HSE06 hybrid DFT predicts that substitutional vanadium on the Si site complexed with a Si-site vacancy in 4H-SiC in P6_3mc (4H polytype, charge -1, spin 1, on the hexagonal site of Si and the quasi-cubic site of Si, about Cs symmetry, nucleus: V with 4 C at 1.77 to 2.01 Å, part of the defect, 3.1 Å from the atom with the most spin) (remark: transition-metal guests' couplings missed their lab check; the orbital term is left out, and may be large) has a ⁵¹V HFC tensor eigenvalue with the smallest absolute value of -0.07 MHz, a principal ⁵¹V hyperfine coupling constant of intermediate magnitude of -7.19 MHz, a ⁵¹V HFC tensor eigenvalue with the largest absolute value of 9.21 MHz and an isotropic hyperfine coupling of vanadium-51 due to core polarisation of 14.8 MHz.